At the DFT-PBEsol level, a nanosheet of Au2BrI (remark: doubtful) shows an electron affinity of 5.16 eV.

At the LAK level, a nanosheet of GaB3N2P2 (ΔL/L_0 = +2% along the in-plane direction orthogonal to a shortest lattice vector, other dimensions clamped) (remark: doubtful) shows an electron affinity of 3.33 eV.

According to DFT (LDA), a nanosheet of B2NSb (+0.75% in-plane biaxial strain) has an electron affinity of 4.64 eV.

At the PBEsol+SOC level, a sheet of ZrNI (on the lattice of UNI) shows an electron affinity of 4.43 eV.

At the sX-LDA level, a nanosheet of Ge2Bi2Se5 (-0.5% in-plane biaxial strain) shows an electron affinity of 5.07 eV.

According to DFT-PBEsol, a nanosheet of PbI2 (-0.5% in-plane biaxial strain) has an electron affinity of 3.83 eV.

At the DFT-PBEsol level, a nanosheet of CdI2 shows an electron affinity of 3.83 eV.

At the DFT-r2SCAN level, a nanosheet of WMoS3Te (+1.6% in-plane biaxial strain) (remark: doubtful) shows an electron affinity of 4.79 eV.

At the HISS level, a nanosheet of Hf3TiS8 shows an electron affinity of 5.29 eV.

At the HSEsol level, a nanosheet of VOCl (remark: doubtful: this k-mesh is coarse for a metal) shows an electron affinity of 4.88 eV.

According to DFT-PBEsol, a nanosheet of AlSe (+2% in-plane biaxial strain) has an electron affinity of 3.95 eV.

According to DFT-PBEsol, a nanosheet of CdCl2 has an electron affinity of 3.90 eV.

At the DFT (LDA) level, a nanosheet of SnS2 (+2.4% in-plane biaxial strain) shows an electron affinity of 5.53 eV.

At the DFT (LDA) level, a nanosheet of Sb2S3 (ε_xx = +1.6%, other strain components zero, x ∥ shortest lattice vector) shows an electron affinity of 4.55 eV.

According to r2SCAN+rVV10, a nanosheet of CdSn5O6 (remark: doubtful) has an electron affinity of 3.30 eV.

According to DFT-r2SCAN, a sheet of InSe has an electron affinity of 4.27 eV.

At the rev-vdW-DF2 level, a nanosheet of CrPS4 shows an electron affinity of 5.19 eV.

According to BLYP+U, a sheet of PuBr3 has an electron affinity of 3.90 eV.

According to DFT-r2SCAN, a sheet of InGaSSe (-0.75% biaxial strain in its plane) (remark: doubtful) has an electron affinity of 3.52 eV.

According to LAK, a nanosheet of AgF (+2% in-plane biaxial strain) has an electron affinity of 4.80 eV.

At the DFT-PBEsol level, a nanosheet of AlOCl (lattice parameters set to VOCl values) shows an electron affinity of 2.80 eV.

At the DFT-PBEsol level, a nanosheet of PbFI (+2% in-plane uniaxial strain perpendicular to the shortest lattice vector) shows an electron affinity of 4.31 eV.

According to PBEsol+U, a sheet of CrOCl (+0.5% uniaxial strain in its plane, at right angles to a shortest lattice vector) has an electron affinity of 5.13 eV.

According to WC, a sheet of CdSnSeTe (-1% biaxial strain in its plane) (remark: doubtful) has an electron affinity of 4.52 eV.

According to DFT-HSE06, a nanosheet of NbSe2Cl2 (+1% in-plane uniaxial strain perpendicular to the shortest lattice vector) has an electron affinity of 3.78 eV.

According to DFT (LDA), a nanosheet of HfS2 has an electron affinity of 5.45 eV.

According to DFT-HSE06, a nanosheet of NpSO5 has an electron affinity of 5.31 eV.

According to DFT (LDA), a nanosheet of CoCrS2Br2 (uniaxial ε = +2% along the shortest lattice translation) has an electron affinity of 5.71 eV.

According to HSE03, a sheet of CuCl2 (remark: doubtful: this k-mesh is coarse for a metal) has an electron affinity of 5.59 eV.

At the DFT-HSE06 level, a nanosheet of SnMgSSe (remark: doubtful) shows an electron affinity of 3.96 eV.

According to HSEsol, a nanosheet of Pb2SSe (-1.6% in-plane biaxial strain) (remark: doubtful) has an electron affinity of 2.70 eV.

At the DFT-HSE06 level, a nanosheet of TiSn3Se8 (ΔL/L_0 = +1.5% along the in-plane direction orthogonal to a shortest lattice vector, other dimensions clamped) shows an electron affinity of 5.74 eV.